[RPBE ΔSCF on r2SCAN+rVV10 geometries] bare TiSi2 (001) substrate (C54 phase), surface Ti atom (bonded to 7 Si, and to O and C of the adsorbate; level with the adsorbate-free surface's top heavy atom; one of 2 alike) beside intact adsorbed dicobalt hexacarbonyl tert-butylacetylene, areal coverage of 0.64 per square nanometer (remark: its lab check passed, but had no case like this; the thin slab distorts; the surface is metastable, as it has a lower form; partly dissociated, with a bond stretched by over 18%): Ti 2p3/2 chemical shift referenced to the substrate's own Ti 2p3/2 line = 0.62 eV
[r2SCAN ΔSCF on r2SCAN+rVV10 geometries] clean m-HfO2(-111), Ti atom (in Cl3Ti; bonded to 3 Cl, and to 2 O of the surface) of the adsorbed product of the step TiCl3* → TiCl2* + Cl* (earlier: TiCl4 dissociates at its bond to Cl), areal coverage of 0.76 per square nanometer (remark: not checked against measurements; the product may have lower forms; less sure, as electrons probably drifted into a level that the hole pulls down; less sure for a transition metal in a compound): Ti 2p3/2 BE shift from Ti with 4 bonded Cl neighbors in TiCl4 vapor = -1.88 eV, final-state term of ΔBE(Ti 2p3/2) vs. gas-phase TiCl4 (reference Ti bonded to 4 Cl) = -1.31 eV
[RPBE ΔSCF on r2SCAN+rVV10 geometries] TiN(100) (clean surface), surface Ti atom (bonded to 5 N, and to Si of the adsorbate; 0.1 Å below the adsorbate-free surface's top heavy atom) beside reacted SiBr4 (split into Br3Si (on Ti) and Br (on Ti)), areal coverage of 0.86 per square nanometer (remark: its lab check passed, but had no case like this; other products may be lower): Ti 2p3/2 chemical shift referenced to the substrate's own Ti 2p3/2 line = 0.02 eV
[r2SCAN ΔSCF on r2SCAN+rVV10 geometries] pristine anatase TiO2(101), surface Ti atom (bonded to 5 O, and to F of the adsorbate; 0.8 Å below the adsorbate-free surface's top heavy atom) beside intact adsorbed hexafluoroacetylacetone (enol), areal coverage of 0.86 per square nanometer (remark: its lab check passed, but had no case like this; at best metastable, as a reacted form is lower; less sure, as electrons probably drifted into a level that the hole pulls down; less sure for a transition metal in a compound): Ti 2p3/2 chemical shift referenced to the substrate's own Ti 2p3/2 line = -0.21 eV, Ti 2p3/2 XPS shift due to final-state effects, measured from the substrate's own peak = 0.20 eV
[HSE06 ΔSCF on r2SCAN+rVV10 geometries] hydroxylated hexagonal La2O3(0001) surface at a coverage of 10.0 OH nm⁻², Ti atom (in C6H18N3Ti; bonded to 3 N, and to 2 O of the surface) of the adsorbed product of the step O-H* + Ti(NMe2)4 → O-Ti(NMe2)3* + HNMe2, areal coverage of 0.83 per square nanometer (remark: not checked against measurements; one of several forms of this termination; the surface is metastable, as it has a lower form; the product may have lower forms; a little less sure, as it converged slowly; less sure for a transition metal in a compound): core-level Ti 2p3/2 binding-energy shift (relative to Ti bonded to 4 N in gaseous Ti(NMe2)4) = -0.82 eV
[RPBE ΔSCF on r2SCAN+rVV10 geometries] bare Au(111) slab, Ti atom (in Cl3Ti; bonded to 3 Cl, and to 3 Au of the surface) of the adsorbed product of the step TiCl4 → TiCl3* + Cl*, areal coverage of 0.86 per square nanometer (remark: not checked against measurements; the real surface's full reconstruction is left out; the product may have lower forms; less sure for a transition metal in a compound): XPS chemical shift of Ti 2p3/2 vs. Ti bonded to 4 Cl in TiCl4(g) (adsorbate-free surface work function added) = -4.12 eV
[PBEsol ΔSCF on r2SCAN+rVV10 geometries] bare Ta(110) slab, Ti atom (in C6H18N3Ti; bonded to 3 N, and to Ta of the surface) of the adsorbed product of the step Ti(NMe2)4 → Ti(NMe2)3* + NMe2*, areal coverage of 0.81 per square nanometer (remark: not checked against measurements; the product may have lower forms; less sure for a transition metal in a compound): core-level Ti 2p3/2 binding-energy shift (relative to Ti bonded to 4 N in gaseous Ti(NMe2)4, after adding the adsorbate-free surface's work function) = -1.10 eV
[PBEsol ΔSCF on r2SCAN+rVV10 geometries] bare Rh(111), Ti atom (in Cl2Ti; bonded to 2 Cl, and to 4 Rh of the surface) of the adsorbed product of the step TiCl3* → TiCl2* + Cl* (earlier: TiCl4 dissociates at its bond to Cl), coverage 1.01 per nm² (remark: not checked against measurements; the product may have lower forms; less sure for a transition metal in a compound): XPS chemical shift of Ti 2p3/2 vs. Ti bonded to 4 Cl in TiCl4(g) (adsorbate-free surface work function added) = -4.79 eV
[PBEsol ΔSCF on r2SCAN+rVV10 geometries] bare Si0.5Ge0.5(100), with buckled dimers (p(2×2)), Ti atom (in Cl3Ti; bonded to 3 Cl, and to 2 Ge and 2 Si of the surface) of reacted TiCl4 (split into Cl3Ti (on Ge and Si) and Cl (on Si)), coverage 0.82 per nm² (remark: not checked against measurements; one random arrangement of the alloy; other products may be lower; less sure, as electrons probably drifted into a level that the hole pulls down; less sure for a transition metal in a compound): Ti 2p3/2 BE shift from Ti with 4 bonded Cl neighbors in TiCl4 vapor = -4.27 eV
[PBEsol ΔSCF on r2SCAN+rVV10 geometries] MgO(100) (clean surface), Ti atom (in Cl3Ti; bonded to 3 Cl, and to 2 O of the surface) of the adsorbed product of the step TiCl4 → TiCl3* + Cl*, areal coverage of 0.71 per square nanometer (remark: not checked against measurements; the product may have lower forms; less sure, as electrons probably drifted into a level that the hole pulls down; less sure for a transition metal in a compound): Ti 2p3/2 BE shift from Ti with 4 bonded Cl neighbors in TiCl4 vapor = -3.22 eV
[HSE06 ΔSCF on r2SCAN+rVV10 geometries] amorphous SiO2 with 4.1 OH groups/nm², Ti atom (in a molecule with no bond to the surface; bonded to 4 Br) of intact adsorbed TiBr4, areal coverage of 0.69 per square nanometer (remark: not checked against measurements; one small patch, and a learned potential made the glass; the surface is metastable, as it has a lower form; less sure for a transition metal in a compound): Ti 2p3/2 BE shift from Ti with 4 bonded Br neighbors in TiBr4 vapor = -0.61 eV